Relaxed structures from a DFT study of OH adsorbed on GaN(10-10), with one NH2 on each top Ga and one H on each top N

They can include metastable forms and reference structures, such as a clean host or a free molecule. Learned potentials proposed many of the starting structures, and made any amorphous part.

A slab (Ga48H37N60O, net moment 1 μB), relaxed in r2SCAN+rVV10 with the first 72 atoms held:
146
Lattice="10.8451 0 0 -4.9375 9.0948 0 0 0 31" pbc="T T F"
H 2.153 0.94 5
H 4.947 2.454 5.001
H 7.739 3.969 5
H -0.313 5.485 5.001
H 2.476 7.003 5
H 5.271 8.517 5.001
H 4.32 0.944 5.148
H 7.113 2.458 5.148
H -0.94 3.975 5.149
H 1.854 5.49 5.149
H 4.644 7.007 5.148
H -3.407 8.523 5.148
N 1.445 0.383 5.471
N 4.237 1.899 5.471
N 7.03 3.414 5.471
N -1.023 4.93 5.472
N 1.769 6.446 5.472
N 4.561 7.962 5.471
H 8.385 1.216 6.479
H 0.332 2.733 6.479
H 3.125 4.248 6.479
H 5.918 5.764 6.479
H -2.135 7.279 6.479
H 0.656 8.796 6.479
Ga 1.394 0.711 7.309
Ga 4.186 2.227 7.309
Ga 6.979 3.743 7.309
Ga -1.074 5.258 7.309
Ga 1.718 6.775 7.31
Ga 4.51 8.29 7.309
N 8.537 0.934 7.448
N 0.484 2.45 7.448
N 3.276 3.966 7.448
N 6.068 5.481 7.448
N -1.985 6.997 7.448
N 0.807 8.513 7.448
Ga 6.809 0.778 8.312
N 3.084 0.95 8.274
Ga -1.244 2.294 8.312
N 5.876 2.466 8.274
Ga 1.548 3.81 8.312
N 8.668 3.982 8.274
Ga 4.341 5.326 8.312
N 0.615 5.498 8.275
Ga -3.712 6.841 8.312
N 3.407 7.013 8.274
Ga -0.92 8.357 8.312
N 6.199 8.529 8.274
N 7.122 0.198 10.128
Ga 2.789 1.514 10.105
N -0.93 1.714 10.127
Ga 5.582 3.03 10.106
N 1.862 3.23 10.127
Ga 8.374 4.546 10.106
N 4.654 4.745 10.127
Ga 0.321 6.062 10.106
N -3.399 6.261 10.127
Ga 3.113 7.577 10.106
N -0.607 7.777 10.128
Ga 5.905 9.093 10.105
Ga 5.421 0.001 11.048
N 1.697 0.198 11.031
Ga 8.213 1.517 11.047
N 4.489 1.714 11.031
Ga 0.16 3.033 11.048
N 7.282 3.229 11.032
Ga 2.952 4.549 11.048
N -0.771 4.745 11.031
Ga 5.745 6.064 11.048
N 2.021 6.261 11.031
Ga -2.309 7.58 11.048
N 4.813 7.777 11.031
Ga 1.397 0.761 12.86
N 8.511 0.952 12.876
Ga 4.189 2.275 12.867
N 0.469 2.474 12.876
Ga 6.976 3.787 12.864
N 3.258 3.989 12.882
Ga -1.07 5.306 12.864
N 6.045 5.498 12.873
Ga 1.714 6.82 12.868
N -1.999 7.018 12.873
Ga 4.505 8.337 12.861
N 0.784 8.533 12.881
Ga 6.809 0.761 13.804
N 3.098 0.952 13.783
Ga 9.608 2.273 13.788
N 5.885 2.479 13.798
Ga 1.556 3.795 13.805
N -2.163 3.985 13.769
Ga 4.351 5.304 13.807
N 0.623 5.508 13.803
Ga 7.143 6.816 13.774
N 3.418 7.016 13.787
Ga -0.913 8.332 13.806
N 6.213 8.529 13.771
Ga 10.829 0.027 15.58
N 7.098 0.187 15.63
Ga 2.788 1.545 15.598
N 9.905 1.708 15.608
Ga 5.583 3.053 15.633
N 1.864 3.238 15.628
Ga -2.463 4.54 15.595
Ga 0.309 6.065 15.638
N 7.451 6.247 15.595
Ga 3.09 7.594 15.602
N 4.665 4.762 15.652
N -0.628 7.763 15.651
N 1.705 0.186 16.462
N 4.505 1.687 16.479
N 7.308 3.199 16.472
N -0.753 4.703 16.482
Ga 5.772 6.077 16.544
N 2.042 6.232 16.501
Ga -2.339 7.561 16.543
N 4.819 7.768 16.463
Ga 8.222 1.475 16.573
Ga 0.171 2.982 16.581
Ga 2.973 4.508 16.607
Ga 0.478 9.066 16.6
H 1.528 0.561 17.401
H 4.296 2.089 17.404
H 1.866 6.605 17.44
H 4.659 8.148 17.403
H 7.318 3.506 17.459
H -1.033 4.853 17.466
N 8.546 0.846 18.322
N 0.524 2.319 18.315
N 3.385 3.793 18.29
N 0.756 8.399 18.348
N 6.225 5.851 18.373
N -2.371 7.038 18.369
H 7.839 0.171 18.605
H -0.22 1.664 18.557
H -0.014 7.792 18.623
H 2.609 3.327 18.748
H 6.943 5.171 18.726
H -2.242 6.048 18.703
O 8.445 4.377 18.832
H 8.501 1.614 18.987
H 0.445 3.058 19.009
H 3.834 4.415 18.951
H 5.732 0.031 19.055
H 5.784 6.387 19.11
H -2.536 7.699 19.118
H -2.182 4.067 19.714

A slab (Ga48H37N60O, net moment 1 μB), relaxed in r2SCAN+rVV10 with the first 72 atoms held:
146
Lattice="10.8451 0 0 -4.9375 9.0948 0 0 0 31" pbc="T T F"
H 2.153 0.94 5
H 4.947 2.454 5.001
H 7.739 3.969 5
H -0.313 5.485 5.001
H 2.476 7.003 5
H 5.271 8.517 5.001
H 4.32 0.944 5.148
H 7.113 2.458 5.148
H -0.94 3.975 5.149
H 1.854 5.49 5.149
H 4.644 7.007 5.148
H -3.407 8.523 5.148
N 1.445 0.383 5.471
N 4.237 1.899 5.471
N 7.03 3.414 5.471
N -1.023 4.93 5.472
N 1.769 6.446 5.472
N 4.561 7.962 5.471
H 8.385 1.216 6.479
H 0.332 2.733 6.479
H 3.125 4.248 6.479
H 5.918 5.764 6.479
H -2.135 7.279 6.479
H 0.656 8.796 6.479
Ga 1.394 0.711 7.309
Ga 4.186 2.227 7.309
Ga 6.979 3.743 7.309
Ga -1.074 5.258 7.309
Ga 1.718 6.775 7.31
Ga 4.51 8.29 7.309
N 8.537 0.934 7.448
N 0.484 2.45 7.448
N 3.276 3.966 7.448
N 6.068 5.481 7.448
N -1.985 6.997 7.448
N 0.807 8.513 7.448
Ga 6.809 0.778 8.312
N 3.084 0.95 8.274
Ga -1.244 2.294 8.312
N 5.876 2.466 8.274
Ga 1.548 3.81 8.312
N 8.668 3.982 8.274
Ga 4.341 5.326 8.312
N 0.615 5.498 8.275
Ga -3.712 6.841 8.312
N 3.407 7.013 8.274
Ga -0.92 8.357 8.312
N 6.199 8.529 8.274
N 7.122 0.198 10.128
Ga 2.789 1.514 10.105
N -0.93 1.714 10.127
Ga 5.582 3.03 10.106
N 1.862 3.23 10.127
Ga 8.374 4.546 10.106
N 4.654 4.745 10.127
Ga 0.321 6.062 10.106
N -3.399 6.261 10.127
Ga 3.113 7.577 10.106
N -0.607 7.777 10.128
Ga 5.905 9.093 10.105
Ga 5.421 0.001 11.048
N 1.697 0.198 11.031
Ga 8.213 1.517 11.047
N 4.489 1.714 11.031
Ga 0.16 3.033 11.048
N 7.282 3.229 11.032
Ga 2.952 4.549 11.048
N -0.771 4.745 11.031
Ga 5.745 6.064 11.048
N 2.021 6.261 11.031
Ga -2.309 7.58 11.048
N 4.813 7.777 11.031
Ga 1.396 0.759 12.863
N 8.524 0.957 12.873
Ga 4.182 2.276 12.86
N 0.462 2.469 12.882
Ga 6.978 3.792 12.86
N 3.252 3.986 12.878
Ga -1.071 5.307 12.865
N 6.051 5.504 12.878
Ga 1.721 6.814 12.871
N -2.004 7.02 12.883
Ga 4.509 8.334 12.866
N 0.785 8.528 12.873
Ga 6.82 0.75 13.771
N 3.097 0.95 13.784
Ga 9.61 2.271 13.798
N 5.89 2.466 13.773
Ga 1.549 3.8 13.806
N 8.679 3.983 13.784
Ga 4.34 5.314 13.797
N 0.615 5.507 13.782
Ga -3.704 6.822 13.799
N 3.425 7.027 13.783
Ga -0.908 8.331 13.805
N -4.633 8.537 13.79
Ga 10.84 0.007 15.606
N 7.123 0.183 15.594
Ga 2.77 1.544 15.593
Ga 5.56 3.068 15.577
N 1.841 3.221 15.629
Ga -2.47 4.574 15.595
N 4.646 4.749 15.618
Ga 0.384 6.084 15.642
N -3.393 6.27 15.636
Ga 3.064 7.525 15.644
N 9.895 1.697 15.652
N -0.595 7.785 15.653
Ga 5.444 0.01 16.519
N 1.719 0.174 16.493
Ga 8.18 1.492 16.515
N 4.499 1.706 16.455
N 7.29 3.21 16.47
N -0.757 4.722 16.468
N 2.028 6.247 16.539
N 4.834 7.747 16.483
Ga 0.167 3.006 16.586
Ga 2.924 4.572 16.593
Ga 5.758 6.012 16.575
Ga -2.284 7.549 16.594
H 1.527 0.557 17.425
H 4.333 2.098 17.389
H 7.103 3.589 17.405
H -0.915 5.051 17.422
H 4.688 8.019 17.454
H 1.314 6.199 18.22
N 0.426 2.367 18.35
N 3.313 3.813 18.303
N 6.074 5.355 18.32
N 8.096 0.966 18.371
N -1.925 6.961 18.366
N 0.917 8.99 18.398
H 2.638 3.075 18.497
H 5.316 4.725 18.583
H -0.394 1.859 18.673
H -2.613 6.268 18.655
H 8.396 0.085 18.765
H -0.082 6.386 18.893
H 1.121 8.103 18.875
H 5.491 0.591 19.039
H 0.565 3.123 19.015
H 3.14 4.498 19.035
H 6.123 6.064 19.044
H 7.944 1.637 19.113
O 0.86 6.21 19.105
H -1.972 7.707 19.053

A slab (Ga48H37N60O, net moment 1 μB), relaxed in r2SCAN+rVV10 with the first 72 atoms held:
146
Lattice="10.8451 0 0 -4.9375 9.0948 0 0 0 31" pbc="T T F"
H 2.153 0.94 5
H 4.947 2.454 5.001
H 7.739 3.969 5
H -0.313 5.485 5.001
H 2.476 7.003 5
H 5.271 8.517 5.001
H 4.32 0.944 5.148
H 7.113 2.458 5.148
H -0.94 3.975 5.149
H 1.854 5.49 5.149
H 4.644 7.007 5.148
H -3.407 8.523 5.148
N 1.445 0.383 5.471
N 4.237 1.899 5.471
N 7.03 3.414 5.471
N -1.023 4.93 5.472
N 1.769 6.446 5.472
N 4.561 7.962 5.471
H 8.385 1.216 6.479
H 0.332 2.733 6.479
H 3.125 4.248 6.479
H 5.918 5.764 6.479
H -2.135 7.279 6.479
H 0.656 8.796 6.479
Ga 1.394 0.711 7.309
Ga 4.186 2.227 7.309
Ga 6.979 3.743 7.309
Ga -1.074 5.258 7.309
Ga 1.718 6.775 7.31
Ga 4.51 8.29 7.309
N 8.537 0.934 7.448
N 0.484 2.45 7.448
N 3.276 3.966 7.448
N 6.068 5.481 7.448
N -1.985 6.997 7.448
N 0.807 8.513 7.448
Ga 6.809 0.778 8.312
N 3.084 0.95 8.274
Ga -1.244 2.294 8.312
N 5.876 2.466 8.274
Ga 1.548 3.81 8.312
N 8.668 3.982 8.274
Ga 4.341 5.326 8.312
N 0.615 5.498 8.275
Ga -3.712 6.841 8.312
N 3.407 7.013 8.274
Ga -0.92 8.357 8.312
N 6.199 8.529 8.274
N 7.122 0.198 10.128
Ga 2.789 1.514 10.105
N -0.93 1.714 10.127
Ga 5.582 3.03 10.106
N 1.862 3.23 10.127
Ga 8.374 4.546 10.106
N 4.654 4.745 10.127
Ga 0.321 6.062 10.106
N -3.399 6.261 10.127
Ga 3.113 7.577 10.106
N -0.607 7.777 10.128
Ga 5.905 9.093 10.105
Ga 5.421 0.001 11.048
N 1.697 0.198 11.031
Ga 8.213 1.517 11.047
N 4.489 1.714 11.031
Ga 0.16 3.033 11.048
N 7.282 3.229 11.032
Ga 2.952 4.549 11.048
N -0.771 4.745 11.031
Ga 5.745 6.064 11.048
N 2.021 6.261 11.031
Ga -2.309 7.58 11.048
N 4.813 7.777 11.031
Ga 1.393 0.759 12.863
N 8.516 0.956 12.879
Ga 4.187 2.272 12.862
N 0.464 2.471 12.877
Ga 6.98 3.788 12.863
N 3.256 3.986 12.876
Ga -1.075 5.306 12.864
N 6.051 5.502 12.873
Ga 1.717 6.822 12.866
N -2.002 7.02 12.875
Ga 4.508 8.339 12.863
N 0.787 8.534 12.88
Ga 6.819 0.752 13.808
N 3.095 0.952 13.781
Ga 9.609 2.272 13.803
N 5.889 2.466 13.78
Ga 1.553 3.792 13.794
N -2.164 3.987 13.786
Ga 4.348 5.309 13.788
N 0.622 5.504 13.789
Ga -3.703 6.824 13.789
N 3.418 7.021 13.787
Ga -0.911 8.333 13.805
N 6.208 8.535 13.786
Ga 10.827 0.014 15.607
N 7.119 0.193 15.642
Ga 2.775 1.532 15.596
N 9.91 1.713 15.632
Ga 5.58 3.046 15.595
N 1.855 3.228 15.62
Ga -2.479 4.566 15.604
N 4.661 4.745 15.612
Ga 0.318 6.079 15.615
N -3.393 6.268 15.612
Ga 3.104 7.591 15.615
N -0.611 7.773 15.641
N 1.708 0.174 16.477
N 4.499 1.691 16.462
N 7.298 3.206 16.475
N -0.756 4.717 16.492
Ga 5.766 6.034 16.547
N 2.041 6.222 16.462
N 4.831 7.743 16.492
Ga 8.228 1.481 16.608
Ga 0.177 2.992 16.588
Ga 2.977 4.508 16.55
Ga -2.297 7.554 16.587
Ga 0.497 9.071 16.606
H 1.546 0.554 17.415
H 4.327 2.046 17.406
H 7.082 3.558 17.413
H -0.971 5.035 17.44
H 4.648 8.11 17.434
H 1.939 6.426 17.469
O 6.048 5.41 18.246
N 0.585 2.384 18.328
N 3.299 4.075 18.343
N 8.57 0.863 18.352
N -2.137 6.922 18.368
N 0.766 8.797 18.432
H 6.929 5.689 18.541
H 7.691 0.465 18.694
H -0.099 1.71 18.659
H 4.22 4.251 18.729
H -1.191 7.068 18.712
H 2.82 3.303 18.785
H 1.139 7.913 18.773
H 8.78 1.623 18.991
H 0.624 3.122 19.023
H -2.726 7.451 19.007
H -0.002 9.073 19.031
N 2.337 6.252 19.404
H 3.331 6.43 19.568
H 2.076 5.625 20.166

A slab (Ga48H37N60O, net moment 1 μB), relaxed in r2SCAN+rVV10 with the first 72 atoms held:
146
Lattice="10.8451 0 0 -4.9375 9.0948 0 0 0 31" pbc="T T F"
H 2.153 0.94 5
H 4.947 2.454 5.001
H 7.739 3.969 5
H -0.313 5.485 5.001
H 2.476 7.003 5
H 5.271 8.517 5.001
H 4.32 0.944 5.148
H 7.113 2.458 5.148
H -0.94 3.975 5.149
H 1.854 5.49 5.149
H 4.644 7.007 5.148
H -3.407 8.523 5.148
N 1.445 0.383 5.471
N 4.237 1.899 5.471
N 7.03 3.414 5.471
N -1.023 4.93 5.472
N 1.769 6.446 5.472
N 4.561 7.962 5.471
H 8.385 1.216 6.479
H 0.332 2.733 6.479
H 3.125 4.248 6.479
H 5.918 5.764 6.479
H -2.135 7.279 6.479
H 0.656 8.796 6.479
Ga 1.394 0.711 7.309
Ga 4.186 2.227 7.309
Ga 6.979 3.743 7.309
Ga -1.074 5.258 7.309
Ga 1.718 6.775 7.31
Ga 4.51 8.29 7.309
N 8.537 0.934 7.448
N 0.484 2.45 7.448
N 3.276 3.966 7.448
N 6.068 5.481 7.448
N -1.985 6.997 7.448
N 0.807 8.513 7.448
Ga 6.809 0.778 8.312
N 3.084 0.95 8.274
Ga -1.244 2.294 8.312
N 5.876 2.466 8.274
Ga 1.548 3.81 8.312
N 8.668 3.982 8.274
Ga 4.341 5.326 8.312
N 0.615 5.498 8.275
Ga -3.712 6.841 8.312
N 3.407 7.013 8.274
Ga -0.92 8.357 8.312
N 6.199 8.529 8.274
N 7.122 0.198 10.128
Ga 2.789 1.514 10.105
N -0.93 1.714 10.127
Ga 5.582 3.03 10.106
N 1.862 3.23 10.127
Ga 8.374 4.546 10.106
N 4.654 4.745 10.127
Ga 0.321 6.062 10.106
N -3.399 6.261 10.127
Ga 3.113 7.577 10.106
N -0.607 7.777 10.128
Ga 5.905 9.093 10.105
Ga 5.421 0.001 11.048
N 1.697 0.198 11.031
Ga 8.213 1.517 11.047
N 4.489 1.714 11.031
Ga 0.16 3.033 11.048
N 7.282 3.229 11.032
Ga 2.952 4.549 11.048
N -0.771 4.745 11.031
Ga 5.745 6.064 11.048
N 2.021 6.261 11.031
Ga -2.309 7.58 11.048
N 4.813 7.777 11.031
Ga 1.396 0.761 12.863
N 8.514 0.957 12.877
Ga 4.189 2.276 12.865
N 0.465 2.472 12.879
Ga 6.977 3.789 12.866
N 3.257 3.987 12.879
Ga -1.074 5.305 12.863
N 6.045 5.499 12.873
Ga 1.719 6.821 12.864
N -2.004 7.018 12.873
Ga 4.507 8.339 12.861
N 0.79 8.534 12.876
Ga 6.814 0.76 13.802
N 3.098 0.956 13.785
Ga 9.608 2.274 13.799
N 5.886 2.475 13.798
Ga 1.56 3.786 13.805
N -2.165 3.987 13.786
Ga 4.35 5.303 13.805
N 0.628 5.499 13.785
Ga 7.135 6.82 13.784
N 3.42 7.018 13.784
Ga -0.911 8.337 13.792
N 6.209 8.535 13.777
Ga 10.83 0.022 15.593
N 7.112 0.195 15.628
Ga 2.787 1.53 15.608
N 9.901 1.715 15.629
Ga 5.57 3.052 15.623
N 1.863 3.229 15.638
Ga -2.476 4.564 15.604
N 4.649 4.749 15.637
Ga 0.32 6.072 15.603
N 7.433 6.254 15.606
Ga 3.104 7.596 15.6
N -0.611 7.765 15.618
N 1.711 0.164 16.459
N 4.511 1.682 16.486
N 7.301 3.213 16.493
N -0.749 4.714 16.488
N 2.039 6.241 16.483
Ga -2.308 7.548 16.527
N 4.827 7.762 16.475
Ga 8.214 1.48 16.59
Ga 0.179 2.983 16.595
Ga 2.962 4.521 16.609
Ga 5.755 6.04 16.588
Ga 0.491 9.047 16.589
H 1.536 0.542 17.397
H 7.137 3.571 17.438
H -0.936 5.075 17.428
H 1.846 6.626 17.416
H 4.658 8.126 17.418
H 4.317 1.937 17.457
N 8.505 0.854 18.346
N 0.489 2.268 18.309
O -2.018 7.001 18.259
N 0.778 8.358 18.323
N 3.34 4.065 18.389
N 6.168 5.538 18.363
H -2.711 6.367 18.507
H 7.832 0.128 18.584
H -0.017 7.776 18.586
H -0.3 1.728 18.657
H 3.041 3.136 18.672
H 5.456 4.87 18.668
H 0.773 2.931 19.02
H 6.074 6.323 19.003
H 0.809 9.089 19.028
H 8.409 1.568 19.061
H 2.977 4.722 19.071
H -2.071 9.021 19.131
N 3.032 0.935 19.266
H 2.557 1.146 20.149

A slab (Ga48H36N60), relaxed in r2SCAN+rVV10 with the first 72 atoms held:
144
Lattice="10.8451 0 0 -4.9375 9.0948 0 0 0 31" pbc="T T F"
H 2.153 0.94 5
H 4.947 2.454 5.001
H 7.739 3.969 5
H -0.313 5.485 5.001
H 2.476 7.003 5
H 5.271 8.517 5.001
H 4.32 0.944 5.148
H 7.113 2.458 5.148
H -0.94 3.975 5.149
H 1.854 5.49 5.149
H 4.644 7.007 5.148
H -3.407 8.523 5.148
N 1.445 0.383 5.471
N 4.237 1.899 5.471
N 7.03 3.414 5.471
N -1.023 4.93 5.472
N 1.769 6.446 5.472
N 4.561 7.962 5.471
H 8.385 1.216 6.479
H 0.332 2.733 6.479
H 3.125 4.248 6.479
H 5.918 5.764 6.479
H -2.135 7.279 6.479
H 0.656 8.796 6.479
Ga 1.394 0.711 7.309
Ga 4.186 2.227 7.309
Ga 6.979 3.743 7.309
Ga -1.074 5.258 7.309
Ga 1.718 6.775 7.31
Ga 4.51 8.29 7.309
N 8.537 0.934 7.448
N 0.484 2.45 7.448
N 3.276 3.966 7.448
N 6.068 5.481 7.448
N -1.985 6.997 7.448
N 0.807 8.513 7.448
Ga 6.809 0.778 8.312
N 3.084 0.95 8.274
Ga -1.244 2.294 8.312
N 5.876 2.466 8.274
Ga 1.548 3.81 8.312
N 8.668 3.982 8.274
Ga 4.341 5.326 8.312
N 0.615 5.498 8.275
Ga -3.712 6.841 8.312
N 3.407 7.013 8.274
Ga -0.92 8.357 8.312
N 6.199 8.529 8.274
N 7.122 0.198 10.128
Ga 2.789 1.514 10.105
N -0.93 1.714 10.127
Ga 5.582 3.03 10.106
N 1.862 3.23 10.127
Ga 8.374 4.546 10.106
N 4.654 4.745 10.127
Ga 0.321 6.062 10.106
N -3.399 6.261 10.127
Ga 3.113 7.577 10.106
N -0.607 7.777 10.128
Ga 5.905 9.093 10.105
Ga 5.421 0.001 11.048
N 1.697 0.198 11.031
Ga 8.213 1.517 11.047
N 4.489 1.714 11.031
Ga 0.16 3.033 11.048
N 7.282 3.229 11.032
Ga 2.952 4.549 11.048
N -0.771 4.745 11.031
Ga 5.745 6.064 11.048
N 2.021 6.261 11.031
Ga -2.309 7.58 11.048
N 4.813 7.777 11.031
Ga 1.394 0.76 12.863
N 8.516 0.955 12.876
Ga 4.186 2.275 12.863
N 0.463 2.471 12.877
Ga 6.978 3.791 12.864
N 3.255 3.987 12.877
Ga -1.075 5.307 12.863
N 6.047 5.502 12.877
Ga 1.718 6.823 12.863
N -2.006 7.018 12.877
Ga 4.51 8.339 12.863
N 0.786 8.534 12.877
Ga 6.816 0.757 13.799
N 3.095 0.956 13.786
Ga 9.607 2.272 13.8
N 5.887 2.472 13.786
Ga 1.554 3.788 13.8
N -2.165 3.987 13.785
Ga 4.347 5.304 13.799
N 0.627 5.504 13.785
Ga 7.138 6.82 13.799
N 3.419 7.019 13.785
Ga -0.914 8.336 13.799
N -4.634 8.536 13.786
Ga -0.01 0.019 15.604
N 7.111 0.195 15.627
Ga 2.782 1.534 15.605
N 9.903 1.711 15.628
Ga 5.573 3.05 15.605
N 1.85 3.227 15.628
Ga -2.479 4.566 15.603
N 4.642 4.742 15.627
Ga 0.313 6.082 15.604
N 7.434 6.258 15.627
Ga 3.106 7.598 15.604
N -0.618 7.774 15.627
N 1.716 0.175 16.485
N 4.507 1.691 16.485
N 7.3 3.207 16.482
N -0.754 4.723 16.481
N 2.039 6.239 16.484
N 4.831 7.755 16.484
Ga 8.216 1.479 16.59
Ga 0.163 2.996 16.59
Ga 2.956 4.511 16.589
Ga 5.748 6.027 16.589
Ga -2.305 7.542 16.589
Ga 0.488 9.058 16.589
H 1.537 0.545 17.424
H 4.327 2.061 17.424
H 7.121 3.576 17.422
H -0.933 5.093 17.421
H 1.86 6.61 17.423
H 4.653 8.124 17.423
N 8.526 0.828 18.333
N 0.469 2.345 18.335
N 3.267 3.858 18.332
N 6.054 5.37 18.331
N -1.995 6.883 18.329
N 0.798 8.402 18.331
H 7.815 0.143 18.585
H -0.245 1.664 18.586
H 2.552 3.179 18.587
H 5.34 4.687 18.578
H -2.709 6.2 18.578
H 0.085 7.719 18.581
H 5.715 0.018 19.054
H 8.502 1.541 19.055
H 0.448 3.06 19.055
H 3.253 4.571 19.054
H 6.031 6.08 19.056
H -2.015 7.593 19.054
